When orthorhombic Au1 Ga2 Tm1 [Cmcm, #63] is calculated with r²SCAN, the energy of formation is -0.70 eV per atom.
When monoclinic Ta2 Te3 [C2/m, #12] is calculated with rev-vdW-DF2, the energy of formation is -0.33 eV per atom.